Simulation summary

1. Sn2Te2SSe [Cm]: RPBE+D3+SOC (remark: doubtful: it includes the strain energy of another functional's geometry) ΔE_mix vs. Cm Sn2S3Se and Cm Sn2Te3Se 46.06 meV atom⁻¹